{"formula": "ordered Cd0.4Zn0.6O", "sg": "No. 160", "xc": "DFT-PBE", "remark": "doubtful: the gap is so narrow that the bands may be crossed or inverted", "computed minimum direct band gap [eV]": 0.032, "experiment": "Cd0.4Zn0.6O (alloy, wurtzite, P63mc): optical gap = 2.95 eV (direct, electrodeposited polycrystalline film, optical transmission)"}
{"formula": "NaCaP", "sg": "No. 189", "xc": "DFT (LDA)", "computed minimum direct band gap [eV]": 1.212}
{"formula": "MgI2", "case": "sheet, +1.6% uniaxial strain in its plane, at right angles to a shortest lattice vector, other dimensions held", "xc": "HSE06@PBE", "computed minimum direct band gap [eV]": 5.045}
{"formula": "ScPb2TaO6", "sg": "Pmm2", "xc": "HSE03", "computed minimum direct band gap [eV]": 3.528}